trigonal AuCuSn2 in P-3m1, No. 164 | PET-OMat-S (machine-learned potential) | C44: 32.20 GPa
rhombohedral CdInAlO4 in R3m, No. 160 | MACE-MPA-0 (machine-learned potential) | C44: 30.16 GPa | ν_VRH: 0.367 | longitudinal wave velocity of the polycrystalline aggregate: 5.795 km s⁻¹ | S-wave velocity of the polycrystalline material: 2.660 km s⁻¹ | Debye temperature (elastic): 382.6 K
hexagonal LuHf2Zr in P-6m2, No. 187 | MACE-MPA-0 (machine-learned potential) | C44: 40.85 GPa | ν_VRH: 0.279 | longitudinal wave velocity of the polycrystalline aggregate: 3.524 km s⁻¹ | S-wave velocity of the polycrystalline material: 1.951 km s⁻¹ | Debye temperature (elastic): 224.1 K
InAl2GaO6 in R3 | DFT-PBE | C44: 88.20 GPa | maximum phonon frequency at Γ (simulation cell): 670.5 1/cm | mixing energy relative to InAl3O6 and InGa3O6 in the R3 structure: 0.633 meV atom⁻¹ | ν_VRH: 0.276 | longitudinal wave velocity of the polycrystalline aggregate: 7.660 km s⁻¹ | S-wave velocity of the polycrystalline material: 4.262 km s⁻¹
rhombohedral FePtSi4 in R-3m, No. 166 | PET-OMat-S (machine-learned potential) | C44: 55.94 GPa | ν_VRH: 0.363 | longitudinal wave velocity of the polycrystalline aggregate: 5.554 km s⁻¹ | S-wave velocity of the polycrystalline material: 2.573 km s⁻¹ | Debye temperature (elastic): 354.0 K
rhombohedral Li3AgH4F8 in R-3m, No. 166 | SevenNet-l3i5 (machine-learned potential) | C44: 5.86 GPa | maximum phonon frequency at Γ (simulation cell): 1597 1/cm | mixing energy relative to AgHF2 and LiHF2 in the R-3m structure: 25.59 meV atom⁻¹
tetragonal WMoCuAl5 in P4/mmm, No. 123 | PET-MAD-S 1.6 (machine-learned potential) | C44: 108.5 GPa
trigonal K2Pb2Si2O7 in P-3, No. 147 | MACE-MPA-0 (machine-learned potential) | C44: 12.96 GPa | ν_VRH: 0.280 | longitudinal wave velocity of the polycrystalline aggregate: 3.790 km s⁻¹ | S-wave velocity of the polycrystalline material: 2.095 km s⁻¹ | Debye temperature (elastic): 268.0 K
trigonal ordered InP0.5Sb0.5 in P3m1, No. 156 | PET-OMAD-S+D3(BJ) (machine-learned potential) | C44: 15.50 GPa | ν_VRH: 0.337 | longitudinal wave velocity of the polycrystalline aggregate: 3.817 km s⁻¹ | S-wave velocity of the polycrystalline material: 1.891 km s⁻¹ | Debye temperature (elastic): 206.3 K
rhombohedral LaScBiAlO6 in R3, No. 146 | SevenNet-0 (machine-learned potential) | C44: 30.89 GPa | maximum phonon frequency at Γ (simulation cell): 581.0 1/cm | ν_VRH: 0.339 | longitudinal wave velocity of the polycrystalline aggregate: 5.350 km s⁻¹ | S-wave velocity of the polycrystalline material: 2.639 km s⁻¹ | Debye temperature (elastic): 371.4 K
SnGe3I8 in R-3m | rVV10 | C44: 6.14 GPa | maximum phonon frequency at Γ (simulation cell): 155.1 1/cm | mixing energy relative to GeI2 and SnI2 in the R-3m structure: 5.783 meV atom⁻¹ | ν_VRH: 0.301
trigonal TaNbN in P3m1, No. 156 | PET-OMAD-S (machine-learned potential) | C44: 75.19 GPa | ν_VRH: 0.339 | longitudinal wave velocity of the polycrystalline aggregate: 5.497 km s⁻¹ | S-wave velocity of the polycrystalline material: 2.714 km s⁻¹ | Debye temperature (elastic): 383.5 K